Calculated properties

With r2SCAN+rVV10, we obtain for a capacitor stack at 0 V (film: wurtzite Zn₀.₆₇Mg₀.₃₃O (0001), both electrodes: Mo-terminated MoN (0001)) (8 cation planes thick, ordered alloy with zigzag chains of the rarer cation, NiAs-type MoN strained to fit the film, single domain, at the interface that the polarization points toward) (remark: not checked against measurements; an interface reacted; the film reconstructed here) a surface density of contacts between the film's Mg and the electrode's Mo of 14.7 per nm², a length of the shortest contact between magnesium in the film and molybdenum in the electrode of 2.79 Å and an interatomic distance averaged over Mg(film)···Mo(electrode) contacts of 3.21 Å.